tetragonal Hf₅MoCo₄ (P4/mmm), sheared by +1.5% between the [100] and [001] axes by PBEsol+DMFT -> maximum long-time d-shell magnetic moment in the paramagnetic phase 0.514 μB, maximum short-time (τ = 0) d-shell moment 1.746 μB, quasiparticle mass enhancement 1.632
ZrCo5NiGe6 (Cmm2), +1% biaxial strain in the (010) plane by DFT (PBEsol) -> N(E) within ~0.4 eV of E_F 0.743 states/eV per atom, spin polarization near E_F 1.27 %, largest on-site spin moment 0.101 μB, E_strained − E_unstrained 3.084 meV per atom, direction-averaged in-plane stress σ_ip (positive for tension) 3.859 GPa